{"compound": "orthorhombic CaZn", "space_group": "No. 63", "method": "DFT (r2SCAN)", "bulk modulus B0 [GPa]": 35}
{"compound": "V4Ge2C", "space_group": "P-62m", "method": "DFT (r2SCAN)", "bulk modulus B0 [GPa]": 166}
{"compound": "cubic Pr3InO", "space_group": "No. 221", "system": "(100) surface plane", "method": "DFT (r2SCAN)", "remark": "on the Pr2O side of (100), next to Pr", "E_ads(dissociated N2, adjacent fragments, r2SCAN) [eV]": -3.25}
{"compound": "orthorhombic lithium gallium selenide", "method": "G₀W₀@r²SCAN", "computed Eg^G₀W₀ [eV]": 3.83, "observed": "band gap 3.65 eV (single crystal, 298 K)"}
{"compound": "tetragonal Ir2ZnSi", "space_group": "No. 123", "system": "(102) surface plane", "method": "DFT (r2SCAN)", "remark": "on (102), O next to Si, H to Ir", "r2SCAN E_act for H2O_ads dissociation [eV]": 0.55, "r2SCAN activation energy for H2O dissociation from the gas phase [eV]": 0.17, "E_ads(dissociated H2O, adjacent fragments, r2SCAN) [eV]": -1.16, "transition-state energy ETS for dissociative adsorption of H2O (r²SCAN) [eV]": 0.174}
{"compound": "monoclinic SnSi23Se48", "space_group": "No. 5", "method": "rev-vdW-DF2", "E_form [eV atom⁻¹]": -0.4}
{"compound": "monoclinic Pd6P", "space_group": "No. 14", "system": "(001) surface plane", "method": "DFT (r2SCAN)", "surface energy per unit area [J m-2]": 1.6}
{"compound": "tetragonal Co8Pd", "space_group": "No. 139", "system": "dilute-limit Pt incorporation", "method": "DFT (r2SCAN)", "ΔH_sol(Pt) [eV]": -0.56, "solution energy of Pt referenced to its chemical potential at saturation [eV]": -0.09, "misfit volume of Pt [Å³]": 0.6}
{"compound": "SrMg9Al3", "space_group": "C2/m", "method": "DFT (r2SCAN)", "crystal density [g/cm3]": 2.19, "formation energy ΔEcp relative to the most competing phases [meV per atom]": 20, "E_coh [eV atom⁻¹]": 2.22, "N(EF) [per eV per atom]": 0.36}
{"compound": "triclinic Bi6FeNb3O18", "space_group": "No. 1", "method": "DFT (r2SCAN)", "highest magnetic moment on any atom [μ_B]": 3.75, "saturation magnetisation μ_0M_s [T]": 0.00, "lowest energy among non-FM spin configurations, referenced to FM [meV per magnetic atom]": -6}
{"compound": "CsLaZnS3", "space_group": "Cmcm", "method": "G₀W₀@r²SCAN (with r²SCAN's spin-orbit coupling added)", "computed G0W0+SOC direct band gap [eV]": 4.22, "computed direct QP gap minus fundamental QP gap (G_0W_0, SOC included) [eV]": 0.00}
{"compound": "hexagonal Th5Tc3", "space_group": "No. 193", "system": "(11-22) surface plane", "method": "DFT (PBEsol)", "surface energy per unit area [J m-2]": 1.2}
{"compound": "tetragonal TiPt8", "space_group": "No. 139", "system": "(301) surface plane, slab: large", "method": "DFT (r2SCAN)", "adsorption energy E_ads of S at the r2SCAN level [eV]": -1.92}
{"compound": "orthorhombic strontium disilicide", "space_group": "No. 62", "method": "r²SCAN+rVV10", "shear modulus G [GPa]": 26, "modulus of elasticity [GPa]": 65}
{"compound": "monoclinic Zn2Ge2SbP3", "space_group": "No. 5", "method": "r²SCAN+rVV10", "shear modulus G [GPa]": 48, "modulus of elasticity [GPa]": 118}
{"compound": "B16SbAs8P7", "space_group": "I-4", "method": "r²SCANh", "computed band gap [eV]": 1.7}